Calculated properties

At the r²SCAN+U level, HgZnNiF6 in P-31c shows an electrons per atom (filled shells, Hg 5d) of 9.9, a band centre from the valence band top (filled shells, Hg 5d) of -3.84 eV, an electrons per atom (filled shells, Zn 3d) of 10, a band centre from the valence band top (filled shells, Zn 3d) of -3.17 eV, an electrons per atom (filled shells, Ni 3d) of 8.1 and a band centre from the valence band top (filled shells, Ni 3d) of -1.55 eV. According to r²SCAN+U, Ac2ZnFeO6 in C2/m has an electrons per atom (filled shells, Ac 5f) of 0.4, a band centre from the Fermi level (filled shells, Ac 5f) of -3.17 eV, an electrons per atom (filled shells, O 2p) of 4.9 and a band centre from the Fermi level (filled shells, O 2p) of -2.95 eV. At the r²SCAN level, LaPd2Zn2 in C2/m shows an electrons per atom (filled shells, La 5d) of 2.3, a band centre from the Fermi level (filled shells, La 5d) of -2.60 eV, an electrons per atom (filled shells, La 4f) of 0.2, a band centre from the Fermi level (filled shells, La 4f) of -2.08 eV, an electrons per atom (filled shells, Pd 4d) of 9.4 and a band centre from the Fermi level (filled shells, Pd 4d) of -3.22 eV. At the r²SCAN level, La3PtGe2 in Pnma shows an electrons per atom (filled shells, Ge 4s) of 1.4, a band centre from the Fermi level (filled shells, Ge 4s) of -8.21 eV, an electrons per atom (filled shells, Ge 4p) of 3.0 and a band centre from the Fermi level (filled shells, Ge 4p) of -1.86 eV. At the r²SCAN level, Sc4TeSe2 in Cmcm shows an electrons per atom (filled shells, Se 4p) of 4.7 and a band centre from the Fermi level (filled shells, Se 4p) of -5.31 eV. At the r²SCAN level, HfWAl6 in P4/mmm shows an electrons per atom (filled shells, Hf 5d) of 3.7, a band centre from the Fermi level (filled shells, Hf 5d) of -2.42 eV, an electrons per atom (filled shells, W 5d) of 5.4, a band centre from the Fermi level (filled shells, W 5d) of -2.81 eV, an electrons per atom (filled shells, Al 3p) of 2.1 and a band centre from the Fermi level (filled shells, Al 3p) of -4.28 eV. According to r²SCAN, Hf2Ni2Si3 in Cmcm has an electrons per atom (filled shells, Hf 5d) of 3.3, a band centre from the Fermi level (filled shells, Hf 5d) of -3.37 eV, an electrons per atom (filled shells, Ni 3d) of 8.9, a band centre from the Fermi level (filled shells, Ni 3d) of -2.65 eV, an electrons per atom (filled shells, Si 3p) of 3.0 and a band centre from the Fermi level (filled shells, Si 3p) of -4.55 eV. According to r²SCAN+rVV10, C12H12N2O5 in P-1 has an electrons per atom (filled shells, C 2p) of 2.7, a band centre from the valence band top (filled shells, C 2p) of -4.84 eV, an electrons per atom (filled shells, H 1s) of 0.7, a band centre from the valence band top (filled shells, H 1s) of -5.14 eV, an electrons per atom (filled shells, O 2p) of 4.4 and a band centre from the valence band top (filled shells, O 2p) of -3.33 eV. At the r²SCAN level, Ba2CeThN4 in P2/m shows an electrons per atom (filled shells, Th 6d) of 1.9, a band centre from the valence band top (filled shells, Th 6d) of -2.03 eV, an electrons per atom (filled shells, Th 5f) of 0.6, a band centre from the valence band top (filled shells, Th 5f) of -1.20 eV, an electrons per atom (filled shells, N 2p) of 4.2 and a band centre from the valence band top (filled shells, N 2p) of -1.43 eV. At the r²SCAN level, Mg3MoN4 in Pmn2_1 shows an electrons per atom (filled shells, Mo 4d) of 3.8, a band centre from the valence band top (filled shells, Mo 4d) of -3.35 eV, an electrons per atom (filled shells, N 2p) of 4.5 and a band centre from the valence band top (filled shells, N 2p) of -1.78 eV. According to r²SCAN+U, Mg30CrVO32 in P4/mmm has an electrons per atom (filled shells, Cr 3d) of 4.5, a band centre from the valence band top (filled shells, Cr 3d) of -2.75 eV, an electrons per atom (filled shells, V 3d) of 3.6, a band centre from the valence band top (filled shells, V 3d) of -1.96 eV, an electrons per atom (filled shells, O 2p) of 5.5 and a band centre from the valence band top (filled shells, O 2p) of -5.72 eV. According to r²SCAN+rVV10, C10H26O6P2Sn in P-1 has an electrons per atom (filled shells, C 2p) of 3.2, a band centre from the valence band top (filled shells, C 2p) of -3.52 eV, an electrons per atom (filled shells, P 3p) of 1.5, a band centre from the valence band top (filled shells, P 3p) of -5.60 eV, an electrons per atom (filled shells, O 2p) of 4.8 and a band centre from the valence band top (filled shells, O 2p) of -3.05 eV. According to r²SCAN, Ba2PdGa2 in C2/m has an electrons per atom (filled shells, Ga 4p) of 2.5 and a band centre from the Fermi level (filled shells, Ga 4p) of -1.67 eV. At the r²SCAN level, SrZn(SeO3)2 in P2_1/c shows an electrons per atom (filled shells, Zn 3d) of 9.9, a band centre from the valence band top (filled shells, Zn 3d) of -4.10 eV, an electrons per atom (filled shells, Se 4p) of 2.1, a band centre from the valence band top (filled shells, Se 4p) of -4.51 eV, an electrons per atom (filled shells, O 2p) of 5.0 and a band centre from the valence band top (filled shells, O 2p) of -2.39 eV. According to r²SCAN, BaTiNiP2 in I-4m2 has an electrons per atom (filled shells, P 3p) of 4.2 and a band centre from the valence band top (filled shells, P 3p) of -3.48 eV. According to r²SCAN, VMnSi in P-62m has an electrons per atom (filled shells, V 3d) of 4.1, a band centre from the Fermi level (filled shells, V 3d) of -1.88 eV, an electrons per atom (filled shells, Mn 3d) of 5.9, a band centre from the Fermi level (filled shells, Mn 3d) of -2.39 eV, an electrons per atom (filled shells, Si 3p) of 3.2 and a band centre from the Fermi level (filled shells, Si 3p) of -3.84 eV.